crystal	symmetry	system	theory	remark	coefficient of ln(R/rc) in the elastic energy per unit length [eV/Å]	dislocation formation volume per unit length [Å³/Å]
germanium (Ge)	No. 227	undissociated 60° dislocation, Burgers vector 1/2⟨110⟩, line along ⟨110⟩, glide plane (111), core structure: shuffle set, reconstructed, split or spread over 6 Å, dipole array with cores 18 Å apart	DFT (r2SCAN)	not checked against measurements	0.515	1.0